DFT results

(001)-oriented Y2Bi4O8Te surface (space group P42/mcm, no. 132) / r2SCAN+rVV10 / surface energy γ 0.4 J m⁻²
Pb3P4O13 (space group P1) / G0W0 with spin-orbit coupling / calculated band-gap energy 6.1 eV
TlInTeO6 (space group Cmmm, no. 65) / r2SCAN+rVV10 / atomic volume 13 Å³ per atom
β-boron suboxide / r2SCAN / density 2.63 g/cm³ / ΔE vs. competing phases -41 meV atom⁻¹ / cohesive energy of the solid 6.47 eV atom⁻¹; vs lab value: B6O (B4C type, R-3m): density 2.65 g/cm³ (powder, calculated from cell for B12O2, X-ray density)
Zr3NiPt2 (space group Cmcm, no. 63) / r2SCAN / shear modulus 53 GPa / tensile modulus 143 GPa
KZn4Ga (space group P-6m2, no. 187) / r2SCAN+rVV10 / enthalpy of formation 0.0 eV atom⁻¹
Ba3Sc2H6O3 (space group R-3c, no. 167) / r2SCAN / atomic volume 14 Å³ per atom
LaBiIn2O6 (space group Pmn21, no. 31) / evGW0 / calculated band-gap energy 4.5 eV